Calculated properties

4H-SiC, Rh(Si), 4H polytype, charge 0, spin 1/2, on the hexagonal site of Si, about Cs symmetry, nucleus: C with 4 Si at 1.88 to 1.89 Å, 4.76 Å from the atom with the most spin | r²SCAN on HSE06 geometries (remark: in a test radical the isotropic part was over 25% off the all-electron value) | ¹³C Fermi contact term a 17.2 MHz | b(¹³C) (where A∥ = a + 2b) 1.99 MHz
cubic diamond (C), Mn on a lattice site, charge +1, spin 1, about C3v symmetry, nucleus: C with 4 C at 1.54 to 1.55 Å, 2.97 Å from the atom with the most spin, mean of 12 alike | PBEsol on HSE06 geometries | ¹³C Fermi contact term a -0.82 MHz | b(¹³C) (where A∥ = a + 2b) 0.80 MHz | ∫(ρ↑ − ρ↓) dV over the atom's Voronoi cell -0.001 electrons